- Ge2BiGaTe5 (P3m1), P3m1 order with 30% unlike pairs: LDA (remark: doubtful: it includes the strain energy of another functional's geometry) relative energy vs. the P3m1 ordering with 20% heteroatomic pairs 3.201 meV atom⁻¹
- trigonal Cd2 Hg1 Te4 Zn1 (P3m1), P3m1 site ordering, fraction of unlike pairs = 40%: LAK (remark: doubtful: it includes the strain energy of another functional's geometry) relative energy vs. the P3m1 ordering with 20% heteroatomic pairs 0.953 meV atom⁻¹
- hexagonal C5 Mo2 Ta1 W2 (P$\bar{6}$m2), P$\bar{6}$m2 site ordering, fraction of unlike pairs = 13%: revPBE (remark: doubtful: it includes the strain energy of another functional's geometry) relative energy vs. the P3m1 ordering with 20% heteroatomic pairs -0.279 meV atom⁻¹
- trigonal Ga1 Ge2 Sb1 Te5 (P3m1), P3m1 site ordering, fraction of unlike pairs = 40%: PBE (remark: doubtful: it includes the strain energy of another functional's geometry) relative energy vs. the P3m1 ordering with 20% heteroatomic pairs 1.731 meV atom⁻¹
- trigonal Al2 Ga1 In1 Sb4 (P3m1), P3m1 site ordering, fraction of unlike pairs = 10%: PBEsol+D3(BJ) (remark: doubtful: it includes the strain energy of another functional's geometry) relative energy vs. the P3m1 ordering with 20% heteroatomic pairs -1.395 meV atom⁻¹
- trigonal Cd2 Hg3 Te6 Zn1 (P3m1), P3m1 site ordering, fraction of unlike pairs = 10%: PET-OMAD-S (machine-learned potential) relative energy vs. the P3m1 ordering with 20% heteroatomic pairs 0.299 meV atom⁻¹
- Y2LuScO6 (P3m1), P3m1 order with 10% unlike pairs: SevenNet-l3i5 (machine-learned potential) relative energy vs. the P3m1 ordering with 20% heteroatomic pairs -1.343 meV atom⁻¹
- Pt5S7Se3 (P3m1), P3m1 order with 30% unlike pairs: LDA (remark: doubtful: it includes the strain energy of another functional's geometry) relative energy vs. the P3m1 ordering with 20% heteroatomic pairs -1.328 meV atom⁻¹